r2SCAN+rVV10 run on BaLa5Sb2Te4 (P4/mmm) finished: density = 6.21 g/cm³, energy above competing phases = 33 meV/atom, cohesive energy = 5.03 eV/atom, states at Fermi level = 0.43 per eV per atom
DFT-r2SCAN run on spinel ZnRh2O4 finished: electronic permittivity by r2SCAN = 7.17
DFT-r2SCAN run on Ti2VN3 (Immm), (130) facet finished: work function = 2.91 eV
r2SCAN+U run on CuMg6Ni11O18 (P-1), (001) facet finished: surface energy = 2.37 J/m2
r2SCAN+rVV10 run on In4SiTe3Se (Pa-3) finished: density = 5.84 g/cm³, energy above competing phases = 60 meV/atom, cohesive energy = 3.22 eV/atom
r2SCAN+rVV10 run on NaYS2 (R-3m) finished: hole mass in the lightest direction = 0.98 mₑ, hole mass in the heaviest direction = 1.74 mₑ, distance from the holes' edge to the other spin's = 0.00 eV, holes' distance to the next band at their edge = 0.00 eV
DFT-r2SCAN run on NaRhRuO4 (Pnma) finished: net moment = 0.00 μB/atom
r2SCAN+rVV10 run on Mg (Fd-3m) finished: energy of formation = 0.08 eV/atom
r2SCAN+U run on FeAl10Mo9O30 (P1) (remark: the magnetic order is undecided) finished: largest atomic moment = 3.94 μB, magnetisation = 0.16 T, lead of parallel spins over the best other order = -64 meV per magnetic atom
DFT-r2SCAN run on Mg4Co7P6 (Im-3m) finished: energy of formation = -0.54 eV/atom
DFT-r2SCAN run on Sc6Ni14PtSi7 (R3m) finished: volume = 13.3 Å³/atom
DFT-HSE06 run on Lu3GeV8O24 (P1) finished: net moment = 0.00 μB/atom
r2SCAN+rVV10 run on Cs2MgCl4 (I4/mmm) finished: calculated band gap = 5.65 eV
a fit to the RPA's screening (on r2SCAN's bands) run on BiAsO4 (P21/c) finished: inverse range of the screening = 1.35 Å⁻¹
DFT-r2SCAN run on RbV16S4 (Cmmm) (remark: the magnetic order is undecided) finished: net moment = 0.02 μB/atom
DD-RSH-CAM with spin-orbit coupling run on NaGaO2 (Pnma) finished: calculated excess of the least direct gap over the band gap by DD-RSH-CAM = 0.00 eV
DFT-r2SCAN run on WOsSi (F-43m), (210) facet finished: surface energy = 2.87 J/m2
DFT-r2SCAN run on HfV2O7 (P21) finished: net moment = 0.00 μB/atom
DFT-HSE06 run on monoclinic InVO4 (C2/m) finished: calculated least direct gap = 4.68 eV, calculated band gap with spin-orbit coupling = 4.53 eV
DFT-HSE06 run on Ag3Al5S9 (P1) finished: calculated band gap = 3.03 eV
DFT-r2SCAN run on Os2TaAl (Fm-3m), (221) surface finished: surface energy = 3.53 J/m2
DFT-r2SCAN run on ThPa2C2O3 (R3m) finished: energy of formation = -2.43 eV/atom
DFT-r2SCAN run on ThOsAl2 (Cmcm), no spin finished: energy of formation = -0.55 eV/atom
HSE06+D3 run on W4Sb3As3Se8 (P3), no spin finished: volume = 23.1 Å³/atom